According to PBEsol, Co<sub>Cu</sub> in Y<sub>4</sub>RuCu<sub>2</sub>Zn (R-3m) (substituted fraction x = 1/8) has a density of states N(E) averaged over approximately E<sub>F</sub> ± 0.4 eV of 0.678 states/eV per atom. At the HSE06 level, Mn<sub>5</sub>Co<sub>6</sub>Si (001) (Immm) (11.9 Å thick film) (remark: doubtful: it includes the strain energy of another functional's geometry) shows an E<sub>surf</sub> of 2.0 J m-2. According to LDA, HT-TiPtGe (010) (3.9 Å thick film) has an E<sub>vac</sub> − E<sub>F</sub> of 4.7 eV. According to r²SCAN, V<sub>Au</sub><sup>×</sup> (next to 3 In and 6 Mg) in MgAuIn (P-62m) (27 atoms/cell) has a density of states N(E) averaged over approximately E<sub>F</sub> ± 0.4 eV of 0.307 states/eV per atom.